Simulation summary

Q: What does BEEF-vdW on rev-vdW-DF2 geometries give for an ordered monolayer of the thiol C11H24S (R-SH → RS* + H*, R = undecyl, H* on a surface anion) on adsorbate-free Cu2O(111) (4.84 molecules per nm², 3 per cell) (remark: not checked against measurements; a non-stoichiometric surface may be more stable; the molecules pull a cation off the surface, and may etch it)?
A: The energy of reaction per attached molecule starting from the unfunctionalised substrate and the gas (negative if downhill) is -2.11 eV.

Task: estimate the r²SCAN+rVV10//rev-vdW-DF2 result for decomposition of surface-bound CCHCHC to CHCHC* and a carbon adatom on Si-terminated C54 TiSi2 (111) (remark: not checked against measurements; the surface itself rearranges).
Answer: reaction energy for separately adsorbed reactants and products -0.04 eV

Task: estimate the ωB97X-V result for the transition state of the gas-phase protolysis Ni(acac)2 + N2H4 → Ni(NH2NH)(acac) + Hacac (singlet path, step 2 of 2; Hacac: acetylacetone (enol), acac: acetylacetonate) (remark: spin-contaminated).
Answer: H–O distance (bond formed in the reaction) 1.24 Å and H–O Mayer BO (bond made in the reaction) 0.52

Task: estimate the PBE0-D3(BJ)//ωB97X-D3(BJ) result for the gas-phase dissociation WCp(CO)(NO) → WCp(CO) + NO (remark: not checked against measurements; a ground state's spin is unsure).
Answer: 0 K bond dissociation energy 3.94 eV

Task: estimate the DFT-r2SCAN result for the In_{Si}-O_{i} complex in diamond cubic silicon (charge +1, Cs symmetry, local vibrational mode: the 2nd highest of 2, mainly a stretch of Si-O) (remark: the structure may be metastable in r2SCAN).
Answer: wave number within the harmonic approximation 607 cm⁻¹, harmonic mode frequency ω (64-site supercell, Brillouin zone sampled at one point) 618 cm⁻¹ and harmonic LVM frequency with the defect's ¹⁶O replaced by ¹⁸O 601 cm⁻¹

Q: What does ωB97X-D3(BJ) give for the transition state of the gas-phase ligand exchange Ru(C2H5)Cp(CO)2 + SiH2Cl2 → RuHCp(CO)2 + SiHCl2CH2CH3 (singlet path)?
A: The r(Si–C) for the bond being formed is 2.14 Å and the Mayer bond order of the incipient Si···C bond is 0.60.

Q: What does DFT-HSE06 give for the Al_{Zn}-N_{O} complex in IGZO (InGaZnO4) [#10] (with its cations ordered, in its lowest form at each charge) (remark: not checked against measurements)?
A: The ΔE^f (q = 0, hydrostatic, ΔV/V0 = -1.5%) is -72 meV, the ΔE^f (q = 0, hydrostatic, ΔV/V0 = +1.5%) is 72 meV, the strain-induced shift in formation energy under -2% in-plane biaxial strain on (001), charge state q = 0 is -119 meV, the strain-induced shift in formation energy under +2% in-plane biaxial strain on (001), charge state q = 0 is 141 meV, the ΔEf (q = 0) at -1% strain under uniaxial stress along [100] is -25 meV and the ΔEf (q = 0) at +1% strain under uniaxial stress along [100] is 26 meV.

Q: What does one-shot HSE06 on r²SCAN+rVV10 orbitals and geometries give for a free-standing (101) film of 5 cation layers cut from tetragonal (P42/nmc) Hf0.5Zr0.5O2 (indexed on a 3.6 × 3.6 × 5.2 Å cell, Hf and Zr in alternate planes, with 4 × (O replaced by NH) on each face per 45 Å² cell) (remark: not checked against measurements; sensitive to the arrangement of H; the k-mesh can miss a band edge)?
A: The E_vac − E_CBM(bulk) at the surface with the higher vacuum level is 0.69 eV and the depth of the bulk conduction band minimum below vacuum on the lower-vacuum-level side is 0.63 eV.